Simulation summary

Calculations on InAlBSb3 (P3m1, #156) with DFT-HSE06 yield a density of states within about 0.2 eV of the Fermi energy of 0.044 states/eV per atom, a G_VRH of 32.34 GPa, a Young's modulus E in the Hill approximation of 81.75 GPa, a single-crystal elastic constant C11 of 94.38 GPa, a single-crystal elastic constant C12 of 33.33 GPa and a single-crystal elastic constant C13 of 32.53 GPa.

Calculations on PtIr2Cu3 (P-6m2, #187) (+1.5% biaxial strain in the (0001) plane) with r²SCAN-L yield a density of states within about 0.2 eV of the Fermi energy of 1.206 states/eV per atom, an energy difference ΔE with respect to the unstrained lattice of 7.513 meV/atom and an average of the two in-plane principal stresses (tension taken as positive) of 5.884 GPa.

Calculations on Ba2CaTaO6 (C2/m) with DFT (LDA) yield a density of states within about 0.2 eV of the Fermi energy of 0.946 states/eV per atom.

With r²SCAN+rVV10, we obtain for ordered Zr0.5Hf0.5V2 (F-43m, #216) a density of states within about 0.2 eV of the Fermi energy of 2.128 states/eV per atom.

Calculations on TaSi (P213, #198) with DFT (LDA) yield a density of states within about 0.2 eV of the Fermi energy of 0.340 states/eV per atom.

Calculations on BaSrCu2Ga2 (P-3m1) (on the lattice of BaSrPd2Ga2) with r²SCAN+SOC yield a density of states within about 0.2 eV of the Fermi energy of 0.919 states/eV per atom.

Calculations on TiAg (Pmma, #51) with DFT-PBEsol yield a density of states within about 0.2 eV of the Fermi energy of 1.123 states/eV per atom, an avg. Fermi velocity v_F of 3.013 10⁵ m/s, a spin polarisation near the Fermi level of -5.12 % and a maximum site-projected spin moment of 0.357 μB.

With DFT-HSE06, we obtain for AuInTe4 (C2/m, #12) (+3% biaxial strain in the (001) plane) (remark: doubtful: the cell's symmetry or starting geometry may have kept it from a lower structure) a density of states within about 0.2 eV of the Fermi energy of 0.474 states/eV per atom, an energy difference ΔE with respect to the unstrained lattice of 81.99 meV/atom and an average of the two in-plane principal stresses (tension taken as positive) of 2.193 GPa.

With DFT-HSE06, we obtain for Cu2Si (Fm-3m) a density of states within about 0.2 eV of the Fermi energy of 0.309 states/eV per atom and an avg. Fermi velocity v_F of 12.83 10⁵ m/s.

With rev-vdW-DF2, we obtain for Ti5Ru (Cmmm) (+3% uniaxial strain along [100]) a density of states within about 0.2 eV of the Fermi energy of 1.297 states/eV per atom.

Calculations on CuPt-type GaAs0.5Sb0.5 with MS2 yield a density of states within about 0.2 eV of the Fermi energy of 0.017 states/eV per atom.

Calculations on ordered WSi0.75Ge0.25 (C2/m, #12) with optB86b-vdW yield a density of states within about 0.2 eV of the Fermi energy of 0.585 states/eV per atom.

Calculations on ordered CdGe0.5Si0.5Bi2 (I-4, #82) with DFT (LDA) yield a density of states within about 0.2 eV of the Fermi energy of 0.107 states/eV per atom.

With DFT-HSE06, we obtain for TiMoS2Te2 (P-6m2, #187) a density of states within about 0.2 eV of the Fermi energy of 0.423 states/eV per atom and a maximum site-projected spin moment of 0.056 μB.

Calculations on ZrTaSe3Te (P3m1, #156) (at 4 GPa) with DFT-HSE06 yield a density of states within about 0.2 eV of the Fermi energy of 0.478 states/eV per atom.

With HSE12s, we obtain for ordered Zr0.2Ti0.8C (I4/m, #87) a density of states within about 0.2 eV of the Fermi energy of 0.101 states/eV per atom.

With PBEsol+U, we obtain for LuCoZn (Imma, #74) (on the lattice of ScCoZn) a density of states within about 0.2 eV of the Fermi energy of 0.587 states/eV per atom.

With LDA (VWN), we obtain for Cu3P (P6322, #182) a density of states within about 0.2 eV of the Fermi energy of 0.374 states/eV per atom.

With DFT-PBEsol, we obtain for NbCoGa2 (P4/mmm, #123) a density of states within about 0.2 eV of the Fermi energy of 0.489 states/eV per atom, an avg. Fermi velocity v_F of 4.489 10⁵ m/s, a spin polarisation near the Fermi level of 17.87 %, a G_VRH of 76.55 GPa, a Young's modulus E in the Hill approximation of 200.8 GPa and a single-crystal elastic constant C11 of 263.1 GPa.

Calculations on MoV2B6 (P6/mmm, #191) with WC yield a density of states within about 0.2 eV of the Fermi energy of 0.419 states/eV per atom.

With BEEF-vdW, we obtain for W3RhAl4 (Cmmm) a density of states within about 0.2 eV of the Fermi energy of 0.486 states/eV per atom.

Calculations on TaNb5N3 (Cm, #8) with vdW-DF3-opt2 yield a density of states within about 0.2 eV of the Fermi energy of 0.390 states/eV per atom.

With rev-vdW-DF2+U, we obtain for LaInAlGe2 (P3m1) a density of states within about 0.2 eV of the Fermi energy of 0.383 states/eV per atom.

Calculations on Au2GeSe3 (Imm2, #44) with DFT-PBEsol yield a density of states within about 0.2 eV of the Fermi energy of 0.288 states/eV per atom.